Crystal	Symmetry	System	Functional	Remark	ΔE_sub [eV]
BaNi4O8	R-3m	Sn substituting for Ni (site 1 of 2), 1 in 8	LDA	doubtful: it includes the strain energy of another functional's geometry	-1.4
TaPt9Cu2	P4/mmm, No. 123	tantalum-site molybdenum, 1 in 4	r²SCAN	-	2.0
BaSr4Ca4	I4/mmm	K substituting for Sr, 1 in 12	HSE06	-	0.5
V3Co	Pm-3n	Fe substituting for V, 1 in 24	r²SCAN+rVV10	-	0.9
chalcopyrite CuInTe2	-	copper-site cadmium, 1 in 8	PBEsol	-	0.2
InGa3N2Sb2	C2	Cd substituting for In, 1 in 4	r²SCAN	-	0.6
In3Ga3PAs5	Pm, No. 6	indium-site tin (next to 2 As and 2 P), 1 in 6	PBEsol	doubtful	0.8
CsCuBr3	C2221, No. 20	copper-site silver, 1 in 8	r²SCAN	-	0.1